HSE06 predicts that lanthanum incorporated on the calcium sublattice in weberite calcium pyroantimonate (Wyckoff position 4c at (0.25, 0.25, 0.25)) has a transition level above valence band (+1/0) of 3.76 eV and a transition level below conduction band (+1/0) of 0.02 eV.

r2SCAN+U predicts that V3Mg2O8 in C2/m, No. 12 has an energy above hull of 51 meV/atom and a density of 4.01 g/cm³.

r²SCAN predicts that SrB3F12(10-11) surface in P6_3/m, No. 176 (terminated by half a layer of F, with F (out of BF), F (out of BF), B (out of BF), F, B (out of BF), half a layer of F and 3 F beneath) (remark: The work function lies outside the usual range, so it may be wrong) has a tensile surface stress averaged over directions of 0.2 N/m.

HSE06 gives chlorine incorporated on the carbon sublattice neighboring a vacancy on the silicon sublattice in 4H-silicon carbide (remark: another spin is within 0.1 eV) a net spin moment (charge +2) of 1 μB and a net spin moment (charge +1) of 2 μB.

r²SCAN predicts that a neutral vacancy on the cobalt sublattice in Heusler GaVCo2 (Co-rich regime) has a defect formation energy of 1.45 eV.

r2SCAN with HSE06 band edges predicts that a vacancy on the zinc sublattice in ZnSr2S3 in Pnma, No. 62 (at the allowed chemical potentials that minimize its formation energy) has a formation energy with Fermi level at valence band top (charge +2) of 0.05 eV, a formation energy with Fermi level at valence band top (charge +1) of 1.29 eV, a formation energy with Fermi level at valence band top (charge 0) of 1.30 eV, a formation energy with Fermi level at valence band top (charge -1) of 2.45 eV and a formation energy with Fermi level at valence band top (charge -2) of 3.64 eV.

r²SCAN predicts that hexagonal Laves phase Os2Y(0001) surface (terminated by half a layer of Os, with Y beneath) has a tensile surface stress averaged over directions of 0.2 N/m.

HSE06 gives As_i migration in zircon-type ZrSiO4 (triply positive) a migration barrier (along [0 0 1]) of 1.38 eV.

r²SCAN predicts that the (001) surface of CoSi2 in Cmce (ending in half a plane of Si over Si) has a surface energy of 2.39 J/m2.

HSE06 gives carbon incorporated on the oxygen sublattice in WLa6O12 in R-3, No. 148 (frac. coords [0.04, 0.86, 0.89], Wyckoff symbol 18f) a transition level above valence band (+4/+3) of 1.18 eV, a transition level below conduction band (+4/+3) of 3.39 eV, a transition level above valence band (+3/+2) of 1.41 eV, a transition level below conduction band (+3/+2) of 3.16 eV, a transition level above valence band (+2/+1) of 2.64 eV and a transition level below conduction band (+2/+1) of 1.93 eV.

r2SCAN with HSE06 band edges predicts that a hydrogen interstitial defect in Zn3CaO4 in Cm, No. 8 has a transition level above valence band (+1/0) of 2.98 eV and a transition level below conduction band (+1/0) of 0.04 eV.

r2SCAN+U gives a random alloy of Ca0.6Sr0.4Ni4O8 in R-3m a mean sizes of spin moments in atomic spheres (Ni) of 0.43 μB.

r2SCAN+rVV10 predicts that Sr2P in P-3m1, No. 164 has a theoretical band gap of 0.00 eV.

r²SCAN predicts that SnSrSiS4(10-1) surface in P2_1/m, No. 11 (Sr-terminated, with S beneath) has an outer atoms move out from slab middle (Sr) of -0.30 Å.

r²SCAN predicts that a neutral vacancy on the phosphorus sublattice in molybdenum phosphide in P-6m2, No. 187 (P-rich regime) has a defect formation energy of 3.18 eV.

r²SCAN gives ScPtZn in Cmcm a states at Fermi level with spin-orbit coupling of 0.45 per eV per atom and a cohesive energy with spin-orbit coupling of 4.54 eV/atom.

r²SCAN predicts that bismuth niobate(010) surface in Cmc2_1, No. 36 (O-terminated, with Bi beneath, from the bulk band edges) has an ionization energy of 6.75 eV.

r2SCAN+U+rVV10 predicts that AgCrF6 in P-1 has a net moment of 0.12 μB/atom.

r²SCAN gives GaCoMn2(011) surface in Imm2, No. 44 (terminated by half a layer of Mn, with Mn and Co beneath) a work function of 3.84 eV.

r2SCAN+rVV10 with HSE06 band edges predicts that a tellurium antisite on the cadmium site in ordered CdTe0.75S0.25 in Pmm2, No. 25 (site 1a: 0 0 0) has a unpaired electrons (charge +2) of 0.00, a unpaired electrons (charge +1) of 1, a unpaired electrons (charge 0) of 0.00 and a unpaired electrons (charge -1) of 1.

r²SCAN predicts that a dilute Sn solute in La9Ru4In5 in I4/mmm (remark: it replaces In) has a heat of solution at saturation of 0.09 eV and a change of volume of -1.2 Å³ per solute atom.

r2SCAN with HSE06 band edges gives a vacancy on the lead sublattice in Pb3Li14Rb2O14 in Immm, No. 71 (4i site, fractional coordinates 0, 0, 0.23, growth regime where this defect forms most readily) a formation energy with Fermi level in mid gap of 5.49 eV.

r²SCAN gives Ir3Co2(01-12) surface in R-3m, No. 166 (terminated by half a layer of Ir, with Co, Ir and Ir beneath) a tensile surface stress averaged over directions of 2.3 N/m.

PBE0 predicts that carbon incorporated on the aluminum sublattice neighboring hafnium incorporated on the aluminum sublattice in sapphire (alumina) (remark: C_Al–Hf_Al(-2) has rearranged away from the named sites; C_Al–Hf_Al(-3) has rearranged away from the named sites; the host may rearrange around C_Al–Hf_Al(-3)) has a transition level above valence band (-2/-3) of 6.58 eV.